Computed values

| crystal | symmetry | system | method | remark | result |
|---|---|---|---|---|---|
| (0001) Fe3Pt surface | #194 | 14.9 Å film | r²SCAN | - | surface energy per unit area 2.00 J/m² |
| CaRuFeP2 | #119 | neutral antisite Ru on the P sublattice (Ru_P), 25-atom cell, from the pure elements | PBEsol | - | E_f 3.77 eV |
| LaY2ScP4 | #10 | Si substitutional on P (Si_P) (next to 1 La, 2 Sc and 3 Y), 1 in 16 | PBEsol | - | mean density of states in a window of roughly ±0.4 eV centred on EF 0.259 states/eV per atom |
| LaAt3 | #63 | 2D sheet, 1 layer | LDA | - | ΔHf -1.51 eV atom⁻¹ |
| Mg2Mn2Te3Se | #42 | - | PBEsol | not the ground state | me* 1.69 m₀ |
| (11-20) AgInSeTe surface | #160 | 8.9 Å film | BEEF-vdW | doubtful: it includes the strain energy of another functional's geometry | surface energy per unit area 0.14 J/m² |
| Ag3AuIn4O8 | #166 | - | LDA | doubtful: it includes the strain energy of another functional's geometry | ΔHf -1.32 eV atom⁻¹ |
| In5N2PAs2 | #8 | Sn substitutional on As (Sn_As), 1 in 6 | r²SCAN | - | mean density of states in a window of roughly ±0.4 eV centred on EF 0.089 states/eV per atom |
| KYTe4 | P4/nbm | - | r²SCAN | - | V/N 34.5 Å^3/atom |
| (100) CaPdGa2Ge surface | #107 | 8.2 Å film | r2SCAN+SOC | - | calculated Eg 0.00 eV |
| Sc5Ge3 | #193 | Hf substitutional on Sc (Hf_Sc) (8-fold site), 1 in 20 | MACE-MPA-0 (machine-learned potential) | - | substitution energy E_sub 0.32 eV |
| Cs2NbOCl5 | #107 | neutral vacant Cs site (Va_Cs), 36-atom cell | r2SCAN+D3(BJ) | - | net magnetic moment of the simulation cell (spin only) 1 Bohr magnetons; largest local spin magnetic moment μ_spin 0.221 Bohr magnetons |
| scheelite-type calcium molybdate | #88 | Cr substitutional on Ca (Cr_Ca), 1 in 4 | PBEsol | - | net magnetic moment of the simulation cell (spin only) 4 Bohr magnetons; largest local spin magnetic moment μ_spin 3.002 Bohr magnetons |
| MgBi2Te4 | #166 | - | HSE06+D3 | - | me* 0.15 m₀ |
| Ta3VCr2Co2 | #107 | - | r²SCAN | - | mean density of states in a window of roughly ±0.4 eV centred on EF 0.902 states/eV per atom; mixing energy relative to Ta2CrCo and V2CrCo in the P4/mmm structure 43.16 meV/atom |
| Ti6Bi2N | P-3m1 | neutral O interstitial, 27-atom cell | MS-B86bl | - | mean density of states in a window of roughly ±0.4 eV centred on EF 0.972 states/eV per atom |